When PbZnNCl (space group P3m1, No. 156) is calculated with PBE+D3(BJ), the formation energy is -0.2 eV/atom.
We ran DFT (PBE) on Au₂CuAl (space group I-4m2, No. 119) and found that its formation energy is -0.3 eV/atom.